- bare W(110), surface W atom (bonded to 10 W, and to 2 C of the adsorbate; 0.1 Å above the adsorbate-free surface's top heavy atom; one of 2 alike) beside intact adsorbed Pt(MeCp)Me3, coverage 0.88 per nm²: PBEsol ΔSCF on r2SCAN+rVV10 geometries (remark: its lab check passed, but had no case like this; partly dissociated, with a bond stretched by over 18%; at best metastable, as a reacted form is lower) E_B(W 4f7/2) (E_F = 0, calibrated to one experimental line) 31.17 eV, E_B(W 4f7/2) − E_B(substrate W 4f7/2) -0.22 eV